Relaxed structures from a DFT study of the reaction O-H* + Zr(MeCp)2Me(OMe) → O-Zr(MeCp)2Me* + MeOH (first ligand exchange) on hydroxylated monoclinic ZrO2(-111), with 4.5 bridging OH per nm²

They can include metastable forms, forms that only their symmetry keeps from distorting, and reference structures, such as a clean host or a free molecule. Many lattices were held, and may come from another functional. Learned potentials proposed many of the starting structures, and made any amorphous part.

A slab (14 C, 32 H, 79 O and 37 Zr atoms), relaxed in r2SCAN+rVV10 with the first 45 atoms held:
162
Lattice="11.9703 0 0 -4.9808 11.1149 0 0 0 30" pbc="T T F"
H 0.136 2.003 6.001
H 6.455 5.707 6.001
H 0.808 9.414 6
H 7.439 2.711 6.131
H 1.79 6.416 6.131
H -3.862 10.115 6.135
O -0.314 2.757 6.399
O 6.005 6.461 6.4
O 0.357 10.167 6.4
O 7.946 3.331 6.665
O 2.297 7.037 6.664
O -3.355 10.739 6.665
O 10.665 0.424 7.316
O 5.014 4.129 7.315
O -0.636 7.834 7.316
O 4.149 0.677 7.63
O 8.146 0.699 7.563
Zr 9.684 2.355 7.648
O -1.501 4.382 7.631
O 2.496 4.404 7.561
Zr 4.033 6.059 7.648
O -3.155 8.109 7.562
O 4.819 8.087 7.63
Zr -1.617 9.764 7.648
Zr 3.741 2.632 8.046
Zr -1.91 6.337 8.046
Zr 4.411 10.042 8.046
Zr 6.226 0.108 8.101
Zr 0.575 3.813 8.1
Zr 6.894 7.518 8.101
O 1.751 2.014 8.175
O 8.07 5.719 8.178
O 2.42 9.424 8.178
Zr 0.501 0.4 8.405
Zr 6.821 4.106 8.405
Zr 1.17 7.811 8.405
O 5.89 2.14 8.743
O 0.24 5.845 8.743
O 6.559 9.55 8.743
O -0.659 2.231 9.026
O 5.661 5.936 9.027
O 0.01 9.641 9.027
O 8.57 3.07 9.241
O 2.919 6.775 9.241
O -2.731 10.48 9.241
O 3.803 3.024 9.98
O -1.857 6.71 9.989
O 4.47 10.427 9.992
O 6.686 0.191 10.313
O 1.024 3.905 10.316
O 7.355 7.602 10.323
O 0.238 0.314 10.548
O 6.565 4.02 10.548
O 0.913 7.726 10.546
Zr 5.561 2.03 10.841
Zr -0.09 5.736 10.842
Zr 6.23 9.447 10.853
O 4.248 0.462 11.008
O -1.406 4.165 11.048
O 4.918 7.879 11.014
Zr -0.282 2.343 11.188
Zr 6.039 6.044 11.174
Zr 0.39 9.749 11.168
Zr 8.618 3.543 11.282
Zr 2.971 7.268 11.262
Zr -2.68 10.966 11.254
O 9.741 1.724 11.438
O 4.094 5.44 11.422
O -1.561 9.134 11.413
Zr 8.425 0.154 11.584
Zr 2.775 3.871 11.569
Zr -2.878 7.569 11.586
O 1.789 1.88 11.851
O 8.1 5.561 11.901
O 2.451 9.29 11.889
O 7.296 1.988 12.103
O 1.653 5.704 12.104
O -4 9.406 12.115
O 4.532 2.887 12.424
O -1.119 6.594 12.431
O 5.215 10.303 12.462
O -0.221 2.791 13.223
O 6.089 6.551 13.198
O 0.447 10.235 13.188
O 3.344 7.371 13.4
O -2.311 11.068 13.388
O 8.979 3.621 13.488
O 8.124 0.066 13.698
O 2.461 3.76 13.666
O -3.226 7.455 13.687
Zr 1.551 1.774 13.993
Zr 7.84 5.475 14.028
Zr 2.178 9.19 14.034
O 0.932 7.579 14.226
O 0.258 0.174 14.272
Zr 7.729 2.059 14.339
O 6.558 3.891 14.255
Zr 2.118 5.791 14.316
Zr -3.548 9.495 14.324
Zr 4.577 3.261 14.366
Zr -1.065 6.968 14.367
Zr 5.26 10.704 14.41
O 5.786 1.472 14.775
O 0.186 5.206 14.83
O 4.179 5.232 14.816
Zr 4.962 7.259 14.783
O -1.484 8.917 14.775
Zr -0.685 10.951 14.78
Zr -1.285 3.573 14.883
O 6.493 8.913 14.887
O 9.785 1.555 15.022
O 3.318 1.764 15.131
O -2.343 5.469 15.104
O 3.986 9.189 15.126
O 0.541 2.568 15.668
O 1.006 9.926 15.737
O 6.708 6.28 15.782
O 2.968 6.858 16.035
O -2.641 10.539 16.03
O 8.093 2.977 16.243
H 7.217 6.959 16.241
H 1.893 0.183 16.427
H 7.473 3.696 16.407
H 2.507 7.613 16.422
H 1.509 10.471 16.369
H 0.957 2.935 16.451
H 8.036 0.217 16.643
H -0.293 0.799 16.84
O -1.505 3.698 17.098
H 5.773 4.536 17.171
H -0.157 5.269 17.238
H 6.623 1.093 17.291
H 5.423 2.786 17.331
C 7.584 0.643 17.55
H -1.835 5.683 17.631
C -1.073 4.898 17.715
H 4.732 10.289 17.72
C 11.239 0.787 17.829
C 5.635 3.713 17.881
Zr 9.104 2.28 18.178
H 0.793 3.375 18.224
H 8.038 5.346 18.343
H 2.455 10.941 18.265
C 5.22 11.071 18.286
H 4.737 3.949 18.462
H 1.763 1.979 18.709
C 6.811 3.556 18.79
H -0.857 4.736 18.777
C -0.341 1.648 18.895
C 0.852 2.546 18.933
C 7.89 4.452 18.935
C 9.892 0.332 19.615
C 7.011 2.504 19.719
H 6.361 1.65 19.846
H 0.975 2.987 19.925
C 10.791 1.36 19.987
C 8.743 3.976 19.966
H 4.148 11.002 20.239
H 9.625 4.467 20.349
C 8.174 2.78 20.466
H 10.85 1.843 20.954
H 8.553 2.186 21.282

A slab (13 C, 28 H, 78 O and 37 Zr atoms), relaxed in r2SCAN+rVV10 with the first 45 atoms held:
156
Lattice="11.9703 0 0 -4.9808 11.1149 0 0 0 30" pbc="T T F"
H 0.136 2.003 6.001
H 6.455 5.707 6.001
H 0.808 9.414 6
H 7.439 2.711 6.131
H 1.79 6.416 6.131
H -3.862 10.115 6.135
O -0.314 2.757 6.399
O 6.005 6.461 6.4
O 0.357 10.167 6.4
O 7.946 3.331 6.665
O 2.297 7.037 6.664
O -3.355 10.739 6.665
O 10.665 0.424 7.316
O 5.014 4.129 7.315
O -0.636 7.834 7.316
O 4.149 0.677 7.63
O 8.146 0.699 7.563
Zr 9.684 2.355 7.648
O -1.501 4.382 7.631
O 2.496 4.404 7.561
Zr 4.033 6.059 7.648
O -3.155 8.109 7.562
O 4.819 8.087 7.63
Zr -1.617 9.764 7.648
Zr 3.741 2.632 8.046
Zr -1.91 6.337 8.046
Zr 4.411 10.042 8.046
Zr 6.226 0.108 8.101
Zr 0.575 3.813 8.1
Zr 6.894 7.518 8.101
O 1.751 2.014 8.175
O 8.07 5.719 8.178
O 2.42 9.424 8.178
Zr 0.501 0.4 8.405
Zr 6.821 4.106 8.405
Zr 1.17 7.811 8.405
O 5.89 2.14 8.743
O 0.24 5.845 8.743
O 6.559 9.55 8.743
O -0.659 2.231 9.026
O 5.661 5.936 9.027
O 0.01 9.641 9.027
O 8.57 3.07 9.241
O 2.919 6.775 9.241
O -2.731 10.48 9.241
O 3.789 2.993 9.999
O -1.847 6.723 9.992
O 4.46 10.422 9.98
O 6.675 0.202 10.309
O 1.036 3.89 10.334
O 7.35 7.588 10.306
O 0.248 0.322 10.542
O 6.562 4.019 10.546
O 0.912 7.719 10.544
Zr 5.552 2.029 10.849
Zr 6.235 9.439 10.84
Zr -0.094 5.739 10.86
O -1.4 4.174 11.032
O 4.923 7.873 11.048
O 4.242 0.459 11.054
Zr 0.399 9.742 11.142
Zr -0.283 2.334 11.176
Zr 6.042 6.036 11.171
Zr 8.616 3.565 11.261
Zr 2.974 7.248 11.255
Zr -2.69 10.943 11.293
O 9.73 1.748 11.397
O 4.078 5.418 11.399
O -1.541 9.137 11.443
Zr 8.426 0.176 11.571
Zr 2.771 3.849 11.608
Zr -2.875 7.572 11.585
O 1.777 1.841 11.93
O 8.107 5.589 11.891
O 2.461 9.282 11.86
O 7.297 2.004 12.117
O 1.652 5.692 12.123
O -4.003 9.391 12.065
O 5.23 10.389 12.398
O 4.552 2.894 12.463
O -1.101 6.609 12.464
O -0.242 2.776 13.213
O 6.066 6.416 13.194
O 0.487 10.27 13.165
O 8.977 3.67 13.402
O 3.341 7.357 13.392
O -2.382 11.015 13.515
O 8.099 0.043 13.672
O 2.428 3.732 13.714
O -3.18 7.465 13.693
Zr 7.825 5.488 14.039
Zr 2.231 9.174 14.003
Zr 1.496 1.745 14.07
O 0.922 7.605 14.238
Zr 7.791 2.092 14.33
Zr 2.095 5.782 14.324
Zr 4.59 3.252 14.407
O 6.593 3.879 14.364
Zr -1.068 7.022 14.416
Zr -3.622 9.397 14.444
Zr 5.238 10.652 14.351
O 0.272 0.131 14.526
O 6.332 8.816 14.466
Zr -0.565 10.964 14.714
O 9.828 1.524 14.78
Zr -1.359 3.559 14.795
O 0.172 5.216 14.844
O 4.165 5.197 14.823
Zr 4.957 7.241 14.772
O 5.858 1.48 14.852
O -1.459 9.042 14.92
O 3.319 1.713 15.122
O -2.325 5.488 15.121
O 3.96 9.193 15.15
O 1.144 9.958 15.724
O 0.379 2.624 15.784
O 6.757 6.413 15.759
O 8.701 3.147 16.047
O 2.964 6.85 16.025
H 7.279 7.157 16.121
H 0.885 3.271 16.289
H 1.637 10.565 16.287
H 8.247 3.898 16.449
H 2.513 7.618 16.4
O -3.754 8.963 16.404
H -0.151 8.123 16.846
H 3.143 0.335 16.926
H 11.631 0.4 16.92
H -0.501 6.364 16.957
H -0.722 10.042 17.221
C -0.331 7.283 17.529
H 8.89 6.266 17.616
H 5.598 8.46 17.561
H 4.427 9.76 17.696
C -1.461 10.72 17.659
C 11.869 0.102 17.933
H 0.606 7.125 18.073
C 5.216 9.234 18.239
Zr -3.279 9.436 18.241
H 4.016 0.192 18.44
H 1.532 1.53 18.415
C -2.737 6.912 18.414
C -1.466 7.517 18.472
C 0.903 0.706 18.721
C 6.298 10.167 18.684
H 4.762 8.724 19.092
C 8.485 7.321 19.547
C -1.426 8.306 19.656
H 7.478 7.007 19.79
C 6.942 10.148 19.948
C 0.942 0.044 19.97
H -0.581 8.896 19.987
C -2.652 8.158 20.334
H 1.609 0.268 20.791
H 6.706 9.465 20.753
H -2.918 8.624 21.272

A slab (13 C, 28 H, 78 O and 37 Zr atoms), relaxed in r2SCAN+rVV10 with the first 45 atoms held:
156
Lattice="11.9703 0 0 -4.9808 11.1149 0 0 0 30" pbc="T T F"
H 0.136 2.003 6.001
H 6.455 5.707 6.001
H 0.808 9.414 6
H 7.439 2.711 6.131
H 1.79 6.416 6.131
H -3.862 10.115 6.135
O -0.314 2.757 6.399
O 6.005 6.461 6.4
O 0.357 10.167 6.4
O 7.946 3.331 6.665
O 2.297 7.037 6.664
O -3.355 10.739 6.665
O 10.665 0.424 7.316
O 5.014 4.129 7.315
O -0.636 7.834 7.316
O 4.149 0.677 7.63
O 8.146 0.699 7.563
Zr 9.684 2.355 7.648
O -1.501 4.382 7.631
O 2.496 4.404 7.561
Zr 4.033 6.059 7.648
O -3.155 8.109 7.562
O 4.819 8.087 7.63
Zr -1.617 9.764 7.648
Zr 3.741 2.632 8.046
Zr -1.91 6.337 8.046
Zr 4.411 10.042 8.046
Zr 6.226 0.108 8.101
Zr 0.575 3.813 8.1
Zr 6.894 7.518 8.101
O 1.751 2.014 8.175
O 8.07 5.719 8.178
O 2.42 9.424 8.178
Zr 0.501 0.4 8.405
Zr 6.821 4.106 8.405
Zr 1.17 7.811 8.405
O 5.89 2.14 8.743
O 0.24 5.845 8.743
O 6.559 9.55 8.743
O -0.659 2.231 9.026
O 5.661 5.936 9.027
O 0.01 9.641 9.027
O 8.57 3.07 9.241
O 2.919 6.775 9.241
O -2.731 10.48 9.241
O 3.789 2.993 10
O -1.847 6.723 9.992
O 4.46 10.423 9.979
O 6.674 0.202 10.309
O 1.036 3.89 10.334
O 7.35 7.588 10.306
O 0.248 0.322 10.542
O 6.562 4.019 10.546
O 0.912 7.719 10.544
Zr 5.552 2.029 10.849
Zr 6.235 9.438 10.84
Zr -0.094 5.739 10.86
O -1.4 4.174 11.032
O 4.923 7.873 11.048
O 4.242 0.459 11.055
Zr 0.399 9.742 11.142
Zr -0.283 2.334 11.176
Zr 6.042 6.036 11.171
Zr 8.616 3.565 11.261
Zr 2.974 7.248 11.255
Zr -2.691 10.943 11.293
O 9.73 1.748 11.397
O 4.078 5.418 11.399
O -1.542 9.137 11.444
Zr 8.425 0.176 11.57
Zr 2.771 3.849 11.608
Zr -2.876 7.573 11.585
O 1.777 1.842 11.93
O 8.107 5.589 11.892
O 2.461 9.282 11.859
O 7.297 2.004 12.117
O 1.651 5.692 12.123
O -4.004 9.392 12.064
O 5.23 10.389 12.396
O 4.552 2.894 12.463
O -1.102 6.609 12.464
O -0.242 2.777 13.213
O 6.065 6.415 13.195
O 0.487 10.27 13.166
O 8.976 3.67 13.403
O 3.342 7.358 13.392
O -2.382 11.016 13.515
O 8.099 0.043 13.671
O 2.429 3.732 13.714
O -3.18 7.466 13.695
Zr 7.825 5.488 14.04
Zr 2.23 9.174 14.003
Zr 1.496 1.745 14.071
O 0.922 7.605 14.234
Zr 7.792 2.093 14.33
Zr 2.095 5.783 14.324
Zr 5.238 10.653 14.349
Zr 4.59 3.253 14.407
O 6.593 3.88 14.366
Zr -1.068 7.022 14.415
Zr -3.623 9.399 14.446
O 0.271 0.133 14.524
O 6.331 8.817 14.464
Zr -0.564 10.965 14.715
O 9.828 1.524 14.778
Zr -1.359 3.56 14.796
O 0.172 5.216 14.842
O 4.165 5.198 14.823
Zr 4.957 7.241 14.772
O 5.858 1.48 14.85
O -1.462 9.043 14.922
O 3.32 1.713 15.123
O -2.325 5.488 15.121
O 3.96 9.194 15.151
O 1.144 9.957 15.723
O 0.379 2.625 15.785
O 6.755 6.415 15.761
O 8.702 3.146 16.048
O 2.963 6.851 16.025
H 7.272 7.162 16.123
H 0.885 3.271 16.291
H 1.639 10.556 16.293
H 2.512 7.618 16.4
O -3.762 8.976 16.407
H 8.248 3.897 16.45
H -0.173 8.104 16.817
H 3.137 0.325 16.927
H -0.508 6.342 16.943
H 11.612 0.415 16.96
H -0.728 10.031 17.215
C -0.343 7.267 17.507
H 4.633 9.678 17.458
H 8.866 6.267 17.6
C -1.461 10.713 17.659
C 11.868 0.112 17.968
H 0.598 7.123 18.047
H 5.563 8.279 17.976
Zr -3.28 9.435 18.245
C 5.196 9.264 18.297
H 4.023 0.184 18.435
H 1.549 1.527 18.431
C -2.751 6.907 18.4
C -1.474 7.501 18.455
C 0.919 0.706 18.742
C 6.303 10.177 18.722
H 4.497 9.088 19.119
C 8.482 7.313 19.541
C -1.421 8.28 19.644
H 7.476 7.001 19.793
C 0.97 0.039 19.989
H -0.568 8.861 19.972
C 6.966 10.148 19.977
C -2.642 8.138 20.329
H 1.651 0.256 20.801
H 6.738 9.465 20.784
H -2.899 8.599 21.272

A slab (13 C, 28 H, 78 O and 37 Zr atoms), relaxed in r2SCAN+rVV10 with the first 45 atoms held:
156
Lattice="11.9703 0 0 -4.9808 11.1149 0 0 0 30" pbc="T T F"
H 0.136 2.003 6.001
H 6.455 5.707 6.001
H 0.808 9.414 6
H 7.439 2.711 6.131
H 1.79 6.416 6.131
H -3.862 10.115 6.135
O -0.314 2.757 6.399
O 6.005 6.461 6.4
O 0.357 10.167 6.4
O 7.946 3.331 6.665
O 2.297 7.037 6.664
O -3.355 10.739 6.665
O 10.665 0.424 7.316
O 5.014 4.129 7.315
O -0.636 7.834 7.316
O 4.149 0.677 7.63
O 8.146 0.699 7.563
Zr 9.684 2.355 7.648
O -1.501 4.382 7.631
O 2.496 4.404 7.561
Zr 4.033 6.059 7.648
O -3.155 8.109 7.562
O 4.819 8.087 7.63
Zr -1.617 9.764 7.648
Zr 3.741 2.632 8.046
Zr -1.91 6.337 8.046
Zr 4.411 10.042 8.046
Zr 6.226 0.108 8.101
Zr 0.575 3.813 8.1
Zr 6.894 7.518 8.101
O 1.751 2.014 8.175
O 8.07 5.719 8.178
O 2.42 9.424 8.178
Zr 0.501 0.4 8.405
Zr 6.821 4.106 8.405
Zr 1.17 7.811 8.405
O 5.89 2.14 8.743
O 0.24 5.845 8.743
O 6.559 9.55 8.743
O -0.659 2.231 9.026
O 5.661 5.936 9.027
O 0.01 9.641 9.027
O 8.57 3.07 9.241
O 2.919 6.775 9.241
O -2.731 10.48 9.241
O 3.787 2.994 9.999
O -1.848 6.72 9.994
O 4.459 10.42 9.98
O 6.675 0.201 10.307
O 1.036 3.89 10.335
O 7.349 7.587 10.307
O 0.247 0.322 10.542
O 6.562 4.018 10.547
O 0.913 7.718 10.543
Zr 5.551 2.028 10.848
Zr 6.234 9.438 10.841
Zr -0.093 5.737 10.859
O -1.399 4.174 11.04
O 4.24 0.46 11.052
O 4.922 7.873 11.054
Zr 0.399 9.742 11.135
Zr -0.282 2.333 11.179
Zr 6.042 6.035 11.169
Zr 8.615 3.562 11.263
Zr 2.973 7.247 11.257
Zr -2.692 10.943 11.293
O 9.73 1.747 11.395
O 4.075 5.419 11.398
O -1.542 9.137 11.442
Zr 8.426 0.176 11.573
Zr 2.769 3.849 11.61
Zr -2.876 7.573 11.586
O 1.776 1.84 11.932
O 8.11 5.587 11.893
O 2.459 9.28 11.862
O 7.297 2.002 12.116
O 1.647 5.692 12.133
O -4.003 9.39 12.064
O 5.232 10.39 12.4
O 4.547 2.898 12.457
O -1.089 6.617 12.466
O -0.244 2.771 13.217
O 6.067 6.409 13.191
O 0.493 10.274 13.152
O 8.969 3.662 13.407
O 3.321 7.357 13.397
O -2.382 11.012 13.514
O 8.1 0.04 13.672
O 2.422 3.727 13.718
O -3.176 7.464 13.694
Zr 7.822 5.481 14.04
Zr 2.23 9.185 14.007
Zr 1.493 1.741 14.077
Zr 7.786 2.086 14.344
Zr 2.1 5.78 14.333
O 0.93 7.605 14.317
Zr 4.583 3.245 14.402
O 6.591 3.878 14.385
Zr -1.068 7.009 14.414
Zr 5.238 10.648 14.355
O 0.274 0.125 14.534
O 6.338 8.813 14.465
Zr -3.621 9.394 14.455
Zr -0.561 10.975 14.692
O 5.838 1.479 14.778
O 9.83 1.518 14.78
Zr -1.363 3.551 14.8
O 4.164 5.195 14.8
Zr 4.96 7.237 14.768
O 0.169 5.213 14.852
O -1.46 9.042 14.939
O 3.311 1.71 15.138
O -2.327 5.485 15.122
O 3.965 9.176 15.137
O 1.133 10.02 15.714
O 0.375 2.618 15.79
O 6.756 6.413 15.757
O 3.021 6.83 16.047
O 8.707 3.142 16.052
H 7.275 7.161 16.117
H 0.885 3.265 16.291
H 0.866 9.321 16.321
H 2.622 7.615 16.44
O -3.765 8.951 16.416
H 8.252 3.892 16.455
H -0.567 8.009 16.754
H 11.551 0.357 16.908
H 3.113 0.3 17.036
H -0.416 6.286 17.198
H -0.762 10.043 17.413
H 5.492 8.437 17.504
H 8.765 6.242 17.61
C -0.468 7.305 17.594
H 4.303 9.717 17.687
C -1.551 10.692 17.805
C 11.764 0.059 17.927
H 0.49 7.512 18.081
C 5.106 9.187 18.207
Zr -3.389 9.399 18.282
H 1.41 1.493 18.442
C -2.88 6.868 18.432
C -1.609 7.467 18.543
H 3.865 0.17 18.616
C 0.776 0.669 18.736
C 6.18 10.123 18.666
H 4.672 8.646 19.051
C 8.312 7.256 19.551
C -1.599 8.227 19.745
H 7.297 6.941 19.757
C 6.791 10.113 19.945
C 0.786 0.011 19.989
H -0.762 8.807 20.111
C -2.847 8.074 20.38
H 6.537 9.431 20.746
H 1.433 0.24 20.825
H -3.139 8.52 21.319

A slab (13 C, 28 H, 78 O and 37 Zr atoms), relaxed in r2SCAN+rVV10 with the first 45 atoms held:
156
Lattice="11.9703 0 0 -4.9808 11.1149 0 0 0 30" pbc="T T F"
H 0.136 2.003 6.001
H 6.455 5.707 6.001
H 0.808 9.414 6
H 7.439 2.71 6.131
H 1.79 6.416 6.131
H -3.862 10.115 6.135
O -0.314 2.757 6.399
O 6.005 6.461 6.4
O 0.357 10.167 6.4
O 7.946 3.331 6.665
O 2.297 7.037 6.664
O -3.355 10.739 6.665
O 10.665 0.424 7.316
O 5.014 4.129 7.315
O -0.636 7.834 7.316
O 4.15 0.677 7.63
O 8.146 0.699 7.563
Zr 9.684 2.355 7.648
O -1.501 4.382 7.631
O 2.496 4.404 7.561
Zr 4.033 6.059 7.648
O -3.154 8.109 7.562
O 4.819 8.087 7.63
Zr -1.617 9.764 7.648
Zr 3.741 2.632 8.046
Zr -1.91 6.337 8.046
Zr 4.411 10.042 8.046
Zr 6.226 0.108 8.101
Zr 0.575 3.813 8.1
Zr 6.894 7.518 8.101
O 1.75 2.014 8.175
O 8.07 5.719 8.178
O 2.42 9.424 8.178
Zr 0.501 0.4 8.405
Zr 6.821 4.106 8.405
Zr 1.17 7.811 8.405
O 5.89 2.14 8.743
O 0.24 5.845 8.743
O 6.559 9.55 8.743
O -0.659 2.231 9.026
O 5.661 5.936 9.027
O 0.01 9.641 9.027
O 8.57 3.07 9.241
O 2.919 6.775 9.241
O -2.731 10.48 9.24
O 3.789 2.994 10
O -1.849 6.724 9.992
O 4.461 10.424 9.979
O 6.675 0.203 10.31
O 1.036 3.889 10.334
O 7.35 7.588 10.307
O 0.248 0.322 10.542
O 6.563 4.02 10.547
O 0.911 7.719 10.544
Zr 5.552 2.029 10.849
Zr 6.235 9.439 10.841
Zr -0.095 5.74 10.86
O -1.4 4.175 11.032
O 4.923 7.873 11.047
O 4.241 0.459 11.053
Zr 0.399 9.742 11.141
Zr -0.282 2.334 11.176
Zr 6.042 6.036 11.171
Zr 8.616 3.566 11.262
Zr 2.974 7.247 11.253
Zr -2.691 10.942 11.294
O 9.73 1.749 11.399
O 4.079 5.417 11.399
O -1.541 9.137 11.444
Zr 8.427 0.177 11.571
Zr 2.771 3.848 11.608
Zr -2.877 7.574 11.589
O 1.778 1.841 11.93
O 8.107 5.59 11.894
O 2.462 9.282 11.856
O 7.298 2.005 12.118
O 1.651 5.69 12.122
O -4.004 9.392 12.064
O 5.231 10.387 12.4
O 4.552 2.892 12.464
O -1.104 6.609 12.466
O -0.242 2.778 13.212
O 6.067 6.419 13.195
O 0.488 10.272 13.163
O 8.978 3.672 13.403
O 3.341 7.353 13.387
O -2.381 11.014 13.517
O 8.101 0.045 13.671
O 2.43 3.732 13.714
O -3.18 7.471 13.702
Zr 7.827 5.49 14.041
Zr 2.233 9.173 13.997
Zr 1.498 1.746 14.069
O 0.923 7.605 14.232
Zr 7.792 2.094 14.331
Zr 2.095 5.782 14.322
Zr 4.591 3.252 14.408
O 6.593 3.881 14.362
Zr -1.066 7.023 14.416
Zr 5.239 10.655 14.354
O 0.27 0.138 14.524
O 6.336 8.818 14.486
Zr -3.62 9.406 14.461
Zr -0.561 10.964 14.715
O 9.828 1.526 14.784
Zr -1.359 3.562 14.796
O 0.171 5.219 14.841
O 4.165 5.197 14.823
Zr 4.955 7.238 14.769
O 5.86 1.482 14.852
O -1.457 9.043 14.93
O 3.32 1.71 15.125
O -2.324 5.489 15.124
O 3.959 9.188 15.139
O 1.154 9.957 15.715
O 0.384 2.634 15.78
O 6.752 6.407 15.763
O 8.7 3.15 16.049
O 2.964 6.852 16.021
H 7.263 7.147 16.143
H 0.891 3.271 16.295
H 1.648 10.558 16.283
H 8.246 3.902 16.449
H 2.515 7.623 16.391
O -3.748 9.045 16.432
H -0.14 8.114 16.822
H 3.227 0.351 16.973
H -0.095 0.641 17.035
H -0.424 6.349 16.978
H 5.479 9.178 17.152
H -0.672 10.021 17.212
H 8.911 6.311 17.531
C -0.292 7.288 17.529
C -1.377 10.712 17.682
C 0.1 0.271 18.034
H 0.647 7.183 18.081
H 4.355 10.173 18.069
C 5.256 9.555 18.154
Zr -3.22 9.468 18.269
C -2.721 6.927 18.356
H 4.138 0.152 18.461
C -1.442 7.507 18.458
H 1.814 1.543 18.663
C 6.403 10.34 18.7
H 5.011 8.699 18.789
C 1.115 0.751 18.891
C 8.488 7.305 19.491
H 7.473 6.997 19.708
C -1.41 8.25 19.671
H -0.56 8.811 20.038
C 7.003 10.184 19.973
C 1.068 0.005 20.092
C -2.649 8.099 20.322
H 6.698 9.464 20.721
H 1.728 0.121 20.941
H -2.925 8.532 21.273

A slab (13 C, 28 H, 78 O and 37 Zr atoms), relaxed in r2SCAN+rVV10 with the first 45 atoms held:
156
Lattice="11.9703 0 0 -4.9808 11.1149 0 0 0 30" pbc="T T F"
H 0.136 2.003 6.001
H 6.455 5.707 6.001
H 0.808 9.414 6
H 7.439 2.71 6.131
H 1.79 6.416 6.131
H -3.862 10.115 6.135
O -0.314 2.757 6.399
O 6.005 6.461 6.4
O 0.357 10.167 6.4
O 7.946 3.331 6.665
O 2.297 7.037 6.664
O -3.355 10.739 6.665
O 10.665 0.424 7.316
O 5.014 4.129 7.315
O -0.636 7.834 7.316
O 4.15 0.677 7.63
O 8.146 0.699 7.563
Zr 9.684 2.355 7.648
O -1.501 4.382 7.631
O 2.496 4.404 7.561
Zr 4.033 6.059 7.648
O -3.154 8.109 7.562
O 4.819 8.087 7.63
Zr -1.617 9.764 7.648
Zr 3.741 2.632 8.046
Zr -1.91 6.337 8.046
Zr 4.411 10.042 8.046
Zr 6.226 0.108 8.101
Zr 0.575 3.813 8.1
Zr 6.894 7.518 8.101
O 1.75 2.014 8.175
O 8.07 5.719 8.178
O 2.42 9.424 8.178
Zr 0.501 0.4 8.405
Zr 6.821 4.106 8.405
Zr 1.17 7.811 8.405
O 5.89 2.14 8.743
O 0.24 5.845 8.743
O 6.559 9.55 8.743
O -0.659 2.231 9.026
O 5.661 5.936 9.027
O 0.01 9.641 9.027
O 8.57 3.07 9.241
O 2.919 6.775 9.241
O -2.731 10.48 9.24
O 3.789 2.992 10.001
O -1.849 6.727 9.99
O 4.462 10.426 9.981
O 6.676 0.203 10.311
O 1.038 3.887 10.333
O 7.348 7.589 10.306
O 0.249 0.324 10.543
O 6.563 4.019 10.547
O 0.912 7.719 10.544
Zr 5.552 2.028 10.85
Zr 6.233 9.441 10.844
Zr -0.093 5.737 10.854
O -1.401 4.175 11.024
O 4.921 7.873 11.045
O 4.243 0.458 11.055
Zr 0.4 9.743 11.144
Zr -0.281 2.334 11.176
Zr 6.041 6.037 11.168
Zr 8.617 3.566 11.259
Zr 2.973 7.246 11.253
Zr -2.689 10.941 11.295
O 9.732 1.749 11.401
O 4.078 5.415 11.398
O -1.54 9.136 11.445
Zr 8.431 0.174 11.575
Zr 2.772 3.848 11.61
Zr -2.881 7.578 11.585
O 1.782 1.838 11.934
O 8.107 5.593 11.889
O 2.464 9.282 11.855
O 7.298 2.003 12.118
O 1.65 5.688 12.122
O -4.002 9.395 12.061
O 5.23 10.38 12.41
O 4.551 2.891 12.465
O -1.105 6.605 12.455
O -0.233 2.8 13.204
O 6.069 6.423 13.193
O 0.485 10.266 13.17
O 8.972 3.676 13.396
O 3.345 7.35 13.386
O -2.37 11.007 13.527
O 8.103 0.044 13.678
O 2.432 3.733 13.72
O -3.18 7.476 13.7
Zr 7.825 5.49 14.032
Zr 2.24 9.173 13.995
Zr 1.503 1.746 14.07
O 0.927 7.606 14.224
Zr 7.791 2.096 14.324
Zr 2.099 5.785 14.326
Zr 4.59 3.25 14.411
O 6.592 3.882 14.36
Zr -1.059 7.02 14.396
Zr 5.245 10.657 14.371
O 0.271 0.149 14.505
O 6.35 8.817 14.491
Zr -3.612 9.414 14.471
Zr -0.552 10.961 14.732
O 9.831 1.539 14.757
Zr -1.36 3.566 14.786
O 4.17 5.198 14.824
Zr 4.959 7.24 14.767
O 5.858 1.483 14.853
O 0.176 5.237 14.873
O -1.452 9.021 14.943
O 3.321 1.706 15.136
O -2.323 5.488 15.103
O 3.966 9.176 15.139
O 1.177 9.958 15.706
O 0.386 2.655 15.776
O 6.754 6.4 15.766
O 8.706 3.146 16.047
O 2.964 6.849 16.022
H 0.879 3.362 16.21
H 7.265 7.127 16.162
H 1.663 10.534 16.304
H 2.511 7.614 16.397
H 8.257 3.897 16.455
O -3.754 9.16 16.458
H 5.886 9.864 16.773
H 0.056 7.856 16.947
H -0.73 9.909 17.04
H 3.319 0.364 17.088
H 10.221 0.404 17.064
H -2.482 6.503 17.128
H 0.836 1.283 17.473
C 5.549 10.578 17.537
C -1.271 10.626 17.662
C 0.083 7.673 18.027
H 4.675 10.137 18.021
C -2.418 6.984 18.097
H 0.615 6.729 18.191
C 0.718 0.641 18.337
Zr -3.139 9.449 18.295
H -0.576 11.025 18.408
H 0.683 8.478 18.46
C 6.658 10.829 18.504
C -1.28 7.625 18.633
H 7.503 6.658 18.921
C 8.498 7.068 19.042
C 1.558 0.579 19.479
H 2.443 1.177 19.647
C 6.878 10.154 19.732
C -1.638 8.109 19.921
C -2.974 7.741 20.183
H 6.24 9.386 20.152
C -3.941 10.717 20.348
H -0.981 8.653 20.588
H -3.529 7.953 21.086
H -3.527 10.433 21.306
